TiSi2 (space group Cmcm), Mg migration by the vacancy mechanism, on Si's site, paired with a vacancy of Si, axes a < c < b by PBEsol on r2SCAN geometries (remark: not checked against measurements) -> solute-vacancy binding energy (positive if they attract) 0.07 eV
Ru2Al3 (space group I4/mmm), Ni migration by the vacancy mechanism, on Al's site, paired with a vacancy of Al by r2SCAN (remark: not checked against measurements) -> solute-vacancy binding energy (positive if they attract) 0.08 eV
tungsten carbide (space group P-6m2), Ga diffusion via vacancies, on the C sublattice, in a pair with one C vacancy by optB86b-vdW on r2SCAN geometries (remark: not checked against measurements) -> solute-vacancy binding energy (positive if they attract) 0.39 eV
iridium oxide (space group P4_2/mnm), Mo diffusion via vacancies, on the Ir sublattice, in a pair with one Ir vacancy by RPBE on r2SCAN geometries (remark: not checked against measurements) -> solute-vacancy binding energy (positive if they attract) 1.53 eV
zirconium diboride (space group P6/mmm), Nb diffusion via vacancies, on the Zr sublattice, in a pair with one Zr vacancy by RPBE on r2SCAN geometries (remark: not checked against measurements; may not be converged with the cell's size) -> solute-vacancy binding energy (positive if they attract) 0.33 eV
MoC (space group P-6m2), Pd migration by the vacancy mechanism, on C's site, paired with a vacancy of C by r2SCAN (remark: not checked against measurements; the host rearranges differently round the pair and the lone vacancy) -> solute-vacancy binding energy (positive if they attract) 0.73 eV
ScAl (space group Pm-3m), Ta diffusion via vacancies, on the Al sublattice, in a pair with one Al vacancy by RPBE on r2SCAN geometries (remark: not checked against measurements) -> solute-vacancy binding energy (positive if they attract) -0.12 eV
Mo3Al (space group Pm-3n), K diffusion via vacancies, on the Mo sublattice, in a pair with one Mo vacancy by optB86b-vdW on r2SCAN geometries (remark: not checked against measurements) -> solute-vacancy binding energy (positive if they attract) 2.51 eV
palladium silicide (space group P-62m), Na diffusion via vacancies, on the Pd sublattice, in a pair with one Pd vacancy by optB86b-vdW on r2SCAN geometries (remark: not checked against measurements) -> solute-vacancy binding energy (positive if they attract) 0.13 eV
titanium carbide (space group Fm-3m), Be diffusion via vacancies, on the C sublattice, in a pair with one C vacancy by PBEsol on r2SCAN geometries (remark: not checked against measurements) -> solute-vacancy binding energy (positive if they attract) 0.13 eV
niobium diboride (space group P6/mmm), Mn diffusion via vacancies, on the Nb sublattice, in a pair with one Nb vacancy by r2SCAN (remark: not checked against measurements; the ideal crystal is unstable in this method) -> solute-vacancy binding energy (positive if they attract) 0.02 eV
Mo2C (space group Pbcn), In migration by the vacancy mechanism, on Mo's site, paired with a vacancy of Mo, axes a < c < b by PBEsol on r2SCAN geometries (remark: not checked against measurements) -> solute-vacancy binding energy (positive if they attract) 0.69 eV
Ta2AlC (space group P6_3/mmc), Li diffusion via vacancies, on the Al sublattice, in a pair with one Al vacancy by PBEsol on r2SCAN geometries (remark: not checked against measurements) -> solute-vacancy binding energy (positive if they attract) -0.13 eV
niobium trialuminide (space group I4/mmm), Sb diffusion via vacancies, on the Al sublattice, in a pair with one Al vacancy by r2SCAN (remark: not checked against measurements) -> solute-vacancy binding energy (positive if they attract) 0.84 eV
PtAl2 (space group Fm-3m), W migration by the vacancy mechanism, on Al's site, paired with a vacancy of Al by PBEsol on r2SCAN geometries (remark: not checked against measurements) -> solute-vacancy binding energy (positive if they attract) 0.02 eV
titanium monosilicide (space group Pnma), Al diffusion via vacancies, on the Si site, paired with a V_Si, axes b < c < a by PBEsol on r2SCAN geometries (remark: not checked against measurements) -> solute-vacancy binding energy (positive if they attract) -0.02 eV
Ti2AlN (space group P63/mmc), Sc migration by the vacancy mechanism, on Al's site, paired with a vacancy of Al by r2SCAN (remark: not checked against measurements) -> solute-vacancy binding energy (positive if they attract) 0.00 eV
nickel monoaluminide (space group Pm-3m), K diffusion via vacancies, on the Al sublattice, in a pair with one Al vacancy by optB86b-vdW on r2SCAN geometries (remark: not checked against measurements; in the lowest pair an atom of Ni has filled the Al vacancy and left its own site empty) -> solute-vacancy binding energy (positive if they attract) 0.93 eV
diniobium nitride (space group P-31m), Sc diffusion via vacancies, on the Nb sublattice, in a pair with one Nb vacancy by optB86b-vdW on r2SCAN geometries (remark: not checked against measurements) -> solute-vacancy binding energy (positive if they attract) -0.03 eV
tantalum hemicarbide (space group P-3m1), Bi diffusion via vacancies, on the Ta sublattice, in a pair with one Ta vacancy by RPBE on r2SCAN geometries (remark: not checked against measurements) -> solute-vacancy binding energy (positive if they attract) 2.64 eV
titanium silicon carbide (space group P6_3/mmc), Mo diffusion via vacancies, on the Si sublattice, in a pair with one Si vacancy by PBEsol on r2SCAN geometries (remark: not checked against measurements) -> solute-vacancy binding energy (positive if they attract) 0.03 eV
CoSi2 (space group Fm-3m), Bi migration by the vacancy mechanism, on Si's site, paired with a vacancy of Si by r2SCAN (remark: not checked against measurements; the host rearranges differently round the pair and the lone vacancy) -> solute-vacancy binding energy (positive if they attract) 1.41 eV
Ti2AlC (space group P6_3/mmc), Re diffusion via vacancies, on the Al sublattice, in a pair with one Al vacancy by r2SCAN (remark: not checked against measurements) -> solute-vacancy binding energy (positive if they attract) 0.21 eV
niobium disilicide (space group P6_222), Cu diffusion via vacancies, on the Nb sublattice, in a pair with one Nb vacancy by optB86b-vdW on r2SCAN geometries (remark: not checked against measurements) -> solute-vacancy binding energy (positive if they attract) 0.12 eV
tantalum nitride (space group P-62m), Pd diffusion via vacancies, on the Ta sublattice, in a pair with one Ta vacancy by r2SCAN (remark: not checked against measurements; may not be converged with the cell's size) -> solute-vacancy binding energy (positive if they attract) 0.11 eV
molybdenum mononitride (space group Pnma), La diffusion via vacancies, on the Mo site, paired with a V_Mo, axes b < c < a by PBEsol on r2SCAN geometries (remark: not checked against measurements; the perfect host can distort, which makes this less sure; a structure wasn't relaxed in its final electronic state) -> solute-vacancy binding energy (positive if they attract) 1.42 eV
AuAl2 (space group Fm-3m), Ga migration by the vacancy mechanism, on Al's site, paired with a vacancy of Al by PBEsol on r2SCAN geometries (remark: not checked against measurements) -> solute-vacancy binding energy (positive if they attract) 0.08 eV